First-principles data

[r²SCAN on HSE06 geometries] 4H-SiC, molybdenum in an interstitial position (Moᵢ), 4H polytype, charge +3, spin 3/2, about C3v symmetry, nucleus: Si with 4 C at 1.84 to 1.99 Å and 1 Mo at 2.55 Å, 2.55 Å from the atom with the most spin, mean of 3 alike (remark: the ground state is unsure; the isotropic part lacks core polarization): isotropic hyperfine interaction with the ²⁹Si nucleus = 5.03 MHz, anisotropic ²⁹Si hyperfine constant b (A∥ = a + 2b) = 0.09 MHz